DFT results

| crystal | space group | method | result |
|---|---|---|---|
| zinc-doped GaP with a dopant concentration of 10^16.97 cm⁻³, annealed at 475 °C after growth at 800 °C, an anion share of 0.75 and a hydrogen partial pressure of 10^−1 bar | - | HSE (33% exact exchange) with charged-cell correction | acceptor level 0.0474 eV |
| Ba2OsH6 | Fm-3m | HSE06 with spin-orbit coupling | band gap with spin-orbit coupling in HSE06 2.82 eV; split-off energy of the valence edge in HSE06 0.493 eV; spin splitting at the valence edge in HSE06 0.000 meV; Rashba coefficient of the valence edge in HSE06 0.00 eV Å; spin splitting at the conduction edge in HSE06 0.000 meV; Rashba coefficient of the conduction edge in HSE06 0.00 eV Å |